DFT results

low-density a-InGaZnO4 model with ρ = 4.75 g·cm⁻³, Ga atom (bonded to 4 O at 1.78 to 1.93 Å), quenched structure 3, no defects
functional: r2SCAN
remark: such values missed their lab check; a learned potential made the glass
quadrupole coupling C_Q of ⁷¹Ga: 25.2 MHz
field-gradient asymmetry η: 0.45